## gas-phase reaction In(NEtMe) → InH + MeN=CHMe
PBE0-D3(BJ) results
remark: not checked against measurements; the saddle lies below the separated products
activation enthalpy at 298 K (one step): 118.4 kJ/mol
activation entropy at 298 K and 1 bar (one step): 6 J/(mol K)

## gas-phase reaction SiHCl3 + HF → SiFCl3 + H2
ωB97M-V//PBE0-D3(BJ) results
remark: not checked against measurements; the barrier from the reactants' complex may be much higher
activation enthalpy at 298 K (one step, from separated reactants): 137.7 kJ/mol
Gibbs energy of activation at 298 K and 1 bar (one step, from separated reactants): 178 kJ/mol
Gibbs energy of activation at 500 K and 1 bar (one step, from separated reactants): 206 kJ/mol
Gibbs energy of activation at 700 K and 1 bar (one step, from separated reactants): 234 kJ/mol